At the HSE06 level, ZnSe in Fm-3m shows a Poisson's ratio (Hill average) of 0.269, a longitudinal speed of sound in a polycrystal of 4.652 km/s, a transverse speed of sound in a polycrystal of 2.615 km/s and an elastic Debye temperature of 324.9 K. Experiment gives ZnSe (F-43m) a Poisson's ratio of 0.29, a longitudinal speed of sound of 4.58 km/s, a transverse speed of sound of 2.46 km/s and a Debye temperature of 270 K (calorimetric, T to 0 limit, from fit to heat capacity data).

At the PET-MAD-S 1.6 (machine-learned potential) level, a H_{i}^{0} center in CsCuF3 in I4/mcm, no. 140 (30-atom simulation cell, with respect to the elemental phases) shows a formation energy of 0.08 eV.

At the HSE06 level, SrMg6Zn4 in P-6m2, no. 187 shows a volume of 21.8 Å³/atom.

According to HSE12, LaNiAs2 (100) in P4/nmm, no. 129 (t_film = 5.9 Å) has a density of states within about 0.2 eV of the Fermi level of 0.412 states/eV per atom.

According to HSE06, Zn2SiO4 in I-42d has a computed widest gap near the Fermi level of 4.726 eV and a computed gap between filled and empty levels of 4.726 eV. In the lab, Zn2SiO4 (willemite, R-3) shows a band gap of 5.4 eV.

At the SOGGA level, a neutral Cd vacancy in CdHg2ZnTe4 in P-42m (32-atom cell, from the pure elements) (remark: doubtful: it includes the strain energy of another functional's geometry) shows a formation energy of 2.07 eV.

According to BEEF-vdW, TaNb2Ge6 (001) in C222, no. 21 (t_film = 6.7 Å) has a density of states within about 0.2 eV of the Fermi level of 0.942 states/eV per atom.

According to HSE06, MgBeSn2As4 (100) in I-4, no. 82 (t_film = 5.8 Å) has an ionization potential of 5.03 eV.

At the PBEsol level, a V_{Zr}^{0} center (site 3 of 8) in Zr7As4 in P-1, no. 2 (44 atoms per supercell) shows a density of states within about 0.4 eV of the Fermi level of 0.705 states/eV per atom.

At the r2SCAN level, a B_{P} center in BaPdP in P213, no. 198 (1 out of 16) shows a lattice constant a of 6.581 Å, a mean distance from the doped site to its 3 nearest neighbours of 2.091 Å and a change in volume per atom of -0.877 %.

At the AM05 level, an Al_{Pd}^{0} center (8-fold site) in Mg3Pd4Al2 in P-3m1, no. 164 (36 atoms per supercell) shows a density of states within about 0.4 eV of the Fermi level of 0.327 states/eV per atom.

According to vdW-DF, a neutral Ag vacancy (site 2 of 5) in Ag5CuSn2 in Fmm2 (32-atom cell, from the pure elements) (remark: doubtful: it includes the strain energy of another functional's geometry) has a formation energy of 0.12 eV.

According to PBEsol, a Sn_{Au}^{0} center in AuSnSb in P3m1, no. 156 (27 atoms per supercell) has a density of states within about 0.4 eV of the Fermi level of 0.504 states/eV per atom.

At the r²SCAN+D3(BJ) level, Fr4IrO4 in C2/m, no. 12 (remark: not the ground state) shows a largest spin moment on one atom of 1.356 μB.

According to PET-OMat-S (machine-learned potential), a Ni_{Ti}^{0} center in Ti2MoNi9 in P4/mmm, no. 123 (48-atom simulation cell, with respect to the elemental phases) has a formation energy of 1.16 eV.

According to r²SCAN+D3(BJ)-ATM, Cu2InSeS2 in Cc, no. 9 has a volume of 20.6 Å³/atom.